Computed values

1. NH3 adsorbed on Ru(0001) precovered with 1.9 (EtCp) per nm², 1.59 nm² cell: RPBE//rev-vdW-DF2 (remark: the same calculation in rev-vdW-DF2 missed its lab check on clean surfaces) adsorption energy (negative if bound) -0.17 eV
2. SiH₃(NiPr₂) on an initially clean (100) surface of MgO, associative (non-dissociative) adsorption at 0.71 nm⁻²: RPBE-D3//r2SCAN+rVV10 (remark: not checked against measurements) adsorption energy (negative if bound) -1.16 eV
3. H2 adsorbed on Ir(111) precovered with 9.7 O per nm², 1.03 nm² cell: rev-vdW-DF2 (remark: this method missed its lab check on clean surfaces; the search may have missed a lower arrangement of the layer) adsorption energy (negative if bound) -0.07 eV, change in adsorption energy from the clean surface (positive if weaker) -0.03 eV
4. AlCl3 adsorbed on bare TiN(111), ending in Ti, coverage 1.08 per nm², intact: r2SCAN+rVV10 (remark: this method missed its lab check; the slab's magnetism is unchecked; the slab's magnetism is probably much exaggerated; counts from the monomer, though the vapour can be largely dimers; at best metastable, as a reacted form is lower in r2SCAN+rVV10) adsorption energy (negative if bound) -3.06 eV
5. CHF₃ adsorbed on the Rh (111) facet: rev-vdW-DF2 (remark: this method missed its lab check) adsorption energy (negative if bound) -0.18 eV, formation energy (against HF(g), CH4(g) and H2(g)) 1.85 eV
6. GeCl₄ adsorbed on the fluorinated α-Al₂O₃(0001) surface with a bridging F density of 15.3 nm⁻², associative (non-dissociative) adsorption at 0.73 nm⁻²: HSE06-D3//r2SCAN+rVV10 (remark: not checked against measurements) adsorption energy (negative if bound) -0.47 eV
7. trifluoroacetylacetone (enol) adsorbed on bare cubic TaN(100), distorted, coverage 0.65 per nm², intact: vdW-DF2 (remark: the same calculation in r2SCAN+rVV10 missed its lab check; the thin slab distorts; the surface is metastable, as it has a lower form) adsorption energy (negative if bound) -3.03 eV
8. cyclo[CH₂CH₂CH₂CH₂CH₂CH₂] adsorbed on the mixed Ru/Si-terminated (110) surface of CsCl-type RuSi: r2SCAN+rVV10//rev-vdW-DF2 (remark: the same calculation in rev-vdW-DF2 missed its lab check) adsorption energy (negative if bound) -0.65 eV, formation energy (against CH4(g) and H2(g)) 3.70 eV